Q: What does r2SCAN+rVV10 give for Ba5BiP2 (I4/mcm)?
A: The logarithmic volume derivative of the magnetic moment is 0.12 and the modulus of hydrostatic compression is 29.1 GPa.

Q: What does r2SCAN give for Au7In2Ga2 (C2/m)?
A: The D(E_F) is 0.25 per eV per atom.

Task: estimate the r2SCAN+rVV10 result for HfSnS3 (P21/m).
Answer: hole eff. mass (11° from a) 0.19 m₀, effective mass of holes at 11° to the ab-plane normal 0.96 m₀ and hole effective mass along the b axis 1.2 m₀

Task: estimate the r2SCAN+U result for MnWO4 (C2/c).
Answer: magnetization M 0.00 μB/atom